Calculated properties

DD-RSH-CAM predicts that calcium at the aluminum position in ordered Ga0.5Al0.5Sb [#115] (atomically ordered alloy) has a nearest-neighbour Ca–Sb distance, charge state 0 of 2.92 Å, a distance of the Ca atom from the lattice site, charge 0 of 2.23 Å, a nearest-neighbour Ca–Sb distance, charge state -1 of 2.94 Å and a distance of the Ca atom from the lattice site, charge -1 of 2.26 Å.

DFT (PBEsol) gives the band of the skeletal bend at CH bonded to two C and Ir (mixed with the bend of CH bonded to two C and Ir; skeletal bend at Ir bonded to two C and 9 Ir; the highest in wavenumber of 4 such; 2 modes per cell) at the reacting site after the step RuCp2 → Ru(C5H5)* + C5H5* on clean Ir(111) surface (1.0 nm² surface cell) (remark: such values missed their lab check in r2SCAN+rVV10; the product may have lower forms) an intensity-weighted band center in the harmonic approximation of 745 cm-1.

rev-vdW-DF2//r²SCAN+rVV10 predicts that N2/Si(100)-(2×1)-F (one F bonded to each dimer atom) (adsorbed without dissociation, 0.85/nm²) (remark: not checked against measurements) has an adsorption energy, negative when adsorption is favourable of -0.14 eV.

hybrid DFT (HSE06) gives Ti on Al's site next to interstitial H in wurtzite AlN [P63mc] (net spin 0 μB at charge 0 and 1 μB at charge -1) (remark: such values missed their lab check) an emission bandwidth at 0 K for hole capture by a center of charge -1 of 0.60 eV.

DD-RSH-CAM predicts that cerium at the boron position in zincblende boron phosphide [#216] (remark: not checked against measurements) has an emission bandwidth at 300 K for hole capture by a center of charge 0 of 0.19 eV.

RPBE//r²SCAN+rVV10 gives the reaction Cr(CO)6 → Cr(CO)5* + CO (neutral ligand's displacement) on hydroxylated alpha-Al2O3 (0001) surface with 15.3 bridging OH groups per square nanometre (1.37 nm² supercell) (remark: not checked against measurements) a ΔE_ads before reaction (negative if bound) of 0.16 eV, a ΔE_rxn from the separated reactants to the separated products of 1.69 eV, an E_rxn with the gaseous product still adsorbed, relative to the separated reactants of 1.79 eV and a ΔE_des of the gaseous product of -0.10 eV.

LAK on r²SCAN geometries gives an O atom (bonded to 3 In and 1 Ga at 1.87 to 2.45 Å) in amorphous In-Ga-O with In:Ga = 1:1 (defect-free, melt-quenched sample 5) (remark: such values missed their lab check; a learned potential made the glass) a ¹⁷O quadrupolar coupling constant C_Q of 2.48 MHz.

r²SCAN with HSE06 band edges gives Y on Zn's site in Zn4SeS3 [P-43m] (an ordered alloy) (remark: a charge may not be stable; a further charge may be stable; this method missed its lab check) a lowest stable charge state of -1 e.

RPBE on r²SCAN geometries predicts that the recoil ejection of HfF4 from the surface of F-substituted a-HfO2 that started with 6.7 OH per nm², with 6.7 F per nm² replacing OH (HfF4 with its shared ligands kicked outward normal to the surface, its Hf bonded to 2 surface O atoms and its F atoms making 3 bonds to surface Hf, Hf 1.90 Å under the uppermost atom, 1.19 nm², 0 K) (remark: not checked against measurements; a learned potential made the glass) has a rigid separation energy of neutral HfF4 from the surface (no atoms relaxed) of 10.24 eV.

HSE06 on r²SCAN+rVV10 geometries predicts that (Be, O)-codoped zb-Al0.75Sc0.25N (Be on 8.33% of cation sites, O on 8.33% of anion sites) (zero stress, one Al32Sc12Be4N44O4 special quasirandom structure (SQS)) (remark: this method missed its lab check) has a computed E_gap (counting any defect levels) of 4.05 eV.

HISS predicts that a Ge dangling bond back-bonded to three Ge atoms near the GeO2/Ge(001) interface (1.5 Å into the Ge from interface 2, total charge 0, reaction: Ge• + HF → Ge-F + H) (remark: one path at one site in one model; not checked against measurements) has a ΔE(∞), reactants and products each at infinite separation of 1.69 eV.

r²SCAN on PBEsol geometries gives a random distribution of As on the Cu sublattice of copper (Cu) [#225] (12.0 for every 100 atomic sites of the perfect crystal) a Fermi-level DOS per atom of 0.29 states/(eV atom).

transition-state theory on HSE06-D3(BJ)//r²SCAN+rVV10 with a ωB97M-V cluster correction predicts that the reaction O-B(OEt)2* + H2O → O-B(OH)(OEt)* + EtOH (co-reactant's ligand exchange; following O-H* + B(OEt)3 → O-B(OEt)2* + EtOH; the grafted B is bonded to one O of the surface) on α-cristobalite SiO2(101) with a single-silanol surface concentration of 4.9 × 10¹⁴ cm⁻² (cell area 1.63 nm²) (remark: r2SCAN+rVV10 missed its lab check on barriers; the products lie above the transition state) has a log10 of the rate constant (s⁻¹) for reaction from the adsorbed state at 300 °C of 4.9 and a log10 of the rate constant (s⁻¹) for reaction from the adsorbed state at 400 °C of 5.9.

DFT (r2SCAN) gives P on O's site in β-Ga2O3 [C2/m] (on the O site with 3 Ga neighbours at a mean 1.87 Å, net spin 1 μB at charge +2 and 0 μB at charge +1, in a metastable form at charge +2) (remark: one charge is never the lowest (negative U); the host also self-traps holes; such energies were too low in their lab check) a vertical photoionisation energy for hole release from charge state +2 of 1.36 eV.

HSE06 on r²SCAN geometries gives a Ga atom (bonded to 4 O; 3.93 Å from the defect) at an O vacancy with one H 3.2 Å away (charge -1; as H on metal; the missing O was bonded to 3 In and 1 Ga; the metals nearest to the vacant site are Zn at 1.4 Å, In at 1.8 Å, In at 2.3 Å, Ga at 3.0 Å and Ga at 3.5 Å) in InGaZnO4 (amorphous, low density, 5.53 g/cm³) (remark: such values missed their lab check; a learned potential made the glass; metals trap two of the electrons, and in HSE06 such forms are almost never as stable as charge +1; includes a lasting rearrangement of the glass) a C_Q(⁷¹Ga) of 19.7 MHz.

ωB97M-V//ωB97X-D3(BJ) gives the metathesis reaction ReF6 + AlH(CH3)2 → ReHF5 + Al(CH3)2F in the gas phase (remark: not checked against measurements; strong spin-orbit coupling is left out) a heat of reaction ΔH at 298 K of -113.1 kJ/mol, a ΔG of reaction at 100 °C and 1 bar of -122.7 kJ/mol, a ΔG of reaction at 200 °C and 1 bar of -125.2 kJ/mol, a ΔG of reaction at 300 °C and 1 bar of -127.7 kJ/mol and a ΔG of reaction at 400 °C and 1 bar of -130.1 kJ/mol.

hybrid DFT (HSE06) gives V_In near the Al2O3/In0.5Ga0.5As(110) interface (In0.5Ga0.5As side of interface 2, 7.0 Å in, lower In0.5Ga0.5As (110) face against Al2O3, 4 As first neighbours) (remark: one site in one model; the defect moves or rebonds away from this site; this method missed its lab check) a Hubbard U of the defect level, U_eff, with q = +2 as the middle charge state of -0.61 eV, a Hubbard U of the defect level, U_eff, with q = +1 as the middle charge state of 0.98 eV and a Hubbard U of the defect level, U_eff, with q = 0 as the middle charge state of -0.45 eV.

a mean-field microkinetic model on rev-vdW-DF2 (worse than guessing on published processes) predicts that thermal ALD of tungsten films on W(110) from WF6, with B2H6 as the second reactant (doses: 10 Pa for 2 s then 100 Pa for 10 s, with 5 s purges) (remark: this model missed its lab check; no growth of W, with solid WB4 favoured; that may be false, as this functional puts deposition too far uphill) has a net W atom uptake per ALD cycle at 100 °C of 0.00 atoms/nm².

DFT (r2SCAN) gives the complex formed by cadmium at the gallium position and cadmium at the gallium position in cubic gallium phosphide (minimum-energy configuration at every charge state) (remark: the pair may not be bound; not checked against measurements) a trap level E_t − E_v (-/2-) of 0.48 eV, a pressure dependence of the (-1/-2) level above E_V, d(E_T − E_V)/dP of 5 meV/GPa and a d(E_C − E_T)/dp, -1/-2 level of -24 meV/GPa.

r²SCAN+rVV10 gives the 4-cation-layer rutile (P42/mnm) GeO2(110) slab in vacuum (2×1 surface cell, 1 × (3 oxygen atoms replaced by 2 nitrogen atoms) on each face per 36 Å² cell) (remark: not checked against measurements) a ⟨d_bond⟩ in cation layer 1 from the surface (both faces averaged) of 1.883 Å and a ⟨d_bond⟩ in cation layer 2 from the surface (both faces averaged) of 1.887 Å.

rev-vdW-DF2//r²SCAN+rVV10 gives the etch step (*N)SiF3 + SF4(g) → *N(SF3) + SiF4(g) (SF4 breaking the last Si-N back bond; once the site has reacted with 2 HF; the site also has a dative bond) on β-Si3N4(0001) with a mixed termination of 6.0 NH2 nm⁻² and 6.0 NH nm⁻² (cell area 1.50 nm²) (remark: r2SCAN+rVV10 missed its lab check on barriers; a higher saddle may lie on the way; other bonds change too; the reference surface relaxed to a lower form; the saddle covers only a later part of the step) an E_a (from the adsorbed state) of 1.69 eV and a transition state energy E_TS referenced to the free reactants of 1.10 eV.

DFT (r2SCAN) gives an O atom (bonded to 3 In and 1 Zn; 3.51 Å from the defect) at an O vacancy with one H 3.1 Å away (charge -1; as H on metal; the missing O was bonded to 4 In; the metals nearest to the vacant site are In at 1.7 Å, In at 1.9 Å, In at 2.2 Å, In at 3.1 Å and In at 3.7 Å) in a-InGaZnO (In:Ga:Zn = 10:1:1) (remark: such values missed their lab check; a learned potential made the glass; it may ionize in a larger cell; metals trap two of the electrons, and in HSE06 such forms are almost never as stable as charge +1) a ¹⁷O quadrupolar coupling constant C_Q of 3.35 MHz and an asymmetry parameter η of the electric field gradient tensor of 0.69.

PBEsol on r²SCAN geometries predicts that In dissolved in tantalum carbide (TaC) [#225] (element-rich limits at μ_i = μ_i(pure element) or where a vacancy formation energy reaches zero, other compounds neglected) (remark: the same calculation in r2SCAN missed its lab check) has an activation energy for C-vacancy-mediated diffusion at equilibrium under Ta-rich conditions, referenced to the most stable site of 6.32 eV and an equilibrium activation energy Q for diffusion via C vacancies in the C-rich limit, measured from its lowest-energy site of 7.61 eV.

RPBE predicts that C diffusion along the Σ9 (114)[1-10] symmetric tilt grain boundary in bcc Mo (remark: the same calculation in r2SCAN missed its lab check) has an activation energy for diffusion along [1-10] (including any defect formation energy) of 1.59 eV, an activation energy for diffusion along [22-1] (including any defect formation energy) of 3.25 eV, an activation energy difference relative to bulk diffusion, along the easiest direction of 0.35 eV and a Q_gb,min − Q_bulk + E_seg of -2.14 eV.

RPBE predicts that 2-atom Mn cluster on the Ta(110) surface (best structure from the search, no reaction with the substrate) (remark: the same calculation in r2SCAN+rVV10 missed its lab check) has a binding energy per atom relative to isolated adatoms (positive = bound) of 0.03 eV, a dissociation energy for loss of one atom as an isolated adatom of 0.06 eV and a cohesive energy per atom of the adsorbed cluster, including its bonding to the surface, vs. free atoms (positive = bound) of 3.04 eV.

r²SCAN+rVV10 on rescaled rev-vdW-DF2 geometries predicts that H in a subsurface interstitial site below the N-terminated (10-11) face of TaN in the ε phase (weakest-bound H at 9.5 atoms/nm² (8/cell), most stable subsurface site at depth ≤ 2.15 Å, others still adsorbed) (remark: the same calculation in rev-vdW-DF2 missed its lab check on pure metals) has a relative energy vs. surface H of 0.81 eV.

HISS gives the complex formed by the carbon self-interstitial and interstitial hydrogen in carbon (C) [#227] (N↑ − N↓ equivalent to 0 μB at q = +1 and 1 μB at q = 0) a configuration-coordinate difference ΔQ between the q = +1 and q = 0 equilibrium geometries of 0.33 amu^½ Å and a max. atomic displacement, +1/0 of 0.03 Å.

CCSD(T)//ωB97X-D3(BJ) predicts that gaseous MgCl(OSiMe3) (name: chloro(trimethylsiloxo)magnesium) (remark: not checked against measurements) has a vertical ionization energy of 9.99 eV, an adiabatic ionisation potential (AIP) of 9.06 eV, a vertical first electron affinity of 0.36 eV, an adiabatic electron affinity of 0.88 eV and an anion vertical electron detachment energy (VEDE) of 1.82 eV.

RPBE//rev-vdW-DF2 predicts that an adlayer of Cp on Mo/Si-terminated tetragonal MoSi2(110) (supercell area of 1.61 nm²) (remark: not checked against measurements) has a mean formation energy per adsorbate at 0.6 per nm², against CH4(g) and H2(g) of 6.57 eV, a mean formation energy per adsorbate at 1.2 per nm², against CH4(g) and H2(g) of 6.58 eV, a mean formation energy per adsorbate at 1.9 per nm², against CH4(g) and H2(g) of 6.73 eV, a mean formation energy per adsorbate at 2.5 per nm², against CH4(g) and H2(g) of 6.77 eV, a mean formation energy per adsorbate at 3.1 per nm², against CH4(g) and H2(g) of 6.97 eV and a mean formation energy per adsorbate at 3.7 per nm², against CH4(g) and H2(g) of 7.22 eV.

r²SCAN+rVV10 gives Y-doped antipolar orthorhombic Pbca HfO2 with 12.5% Y on the cation sites and 3.12% charge-compensating O vacancies on the O sites (film constrained in plane to the (001) net of the polar phase, biaxially strained by -2%, own lowest-energy orientation, alloy modeled by one Hf28Y4O62 SQS) an average AIM (Bader) charge of Y of 2.25 e, an average AIM (Bader) charge of Hf of 2.72 e and an average AIM (Bader) charge of O of -1.37 e.

hybrid DFT (HSE06) predicts that interstitial Pd in Si2N2O [Cmc21] (in the lowest form on its migration path) (remark: not checked against measurements) has a V_rel (q = 0) of 3.1 Å³.

r²SCAN-D4//ωB97X-D3(BJ) predicts that the gas-phase conversion of TaCl5 to TaBrCl4 via protonolysis by HBr with release of HCl (remark: the same calculation in ωB97M-V missed its lab check on transition metals' reaction enthalpies) has a heat of reaction ΔH at 298 K of 3.4 kJ/mol.